{"compound": "CdGe2SiTe5", "space_group": "P3m1", "system": "aluminum atom occupying a cadmium lattice site, 1/4 substitution", "method": "rev-vdW-DF2", "substitution energy [eV]": -0.75}
{"compound": "In5AlAs6", "space_group": "P3m1", "system": "neutral In vacancy (site 5 of 5), 36-atom cell, from the pure elements", "method": "LDA", "remark": "doubtful", "formation energy [eV]": 3.09}
{"compound": "Al2PAs", "space_group": "Pmn21", "system": "(100) surface, 7.9 Å film", "method": "WC", "electron affinity [eV]": 4.33}
{"compound": "CdMg2ZnO4", "space_group": "Pm", "method": "MACE-MPA-0 (machine-learned potential)", "transverse speed of sound in a polycrystal [km/s]": 2.685, "elastic Debye temperature [K]": 379.4}
{"compound": "Na2Se3", "space_group": "Cmc21", "method": "GGA-PBEsol", "formation energy [eV per atom]": -0.65}
{"compound": "NiCoSi4", "space_group": "P4/mmm", "system": "(1 0 1) surface plane, 9.3 Å thick film", "method": "GGA-PBEsol", "remark": "doubtful: it includes the strain energy of another functional's geometry", "surface energy [J/m²]": 1.52}
{"compound": "Cd2SeSO8", "space_group": "Pm", "system": "neutral vacancy on the cadmium sublattice (site 2 of 2), 24-atom host supercell, chemical potentials taken from the elemental phases", "method": "MACE-MPA-0 (machine-learned potential)", "formation energy [eV]": 5.67}
{"compound": "Al2ZnO4 spinel", "system": "neutral hydrogen interstitial defect, 28-atom simulation cell", "method": "GGA-PBEsol", "largest shift of a host atom [Å]": 0.037}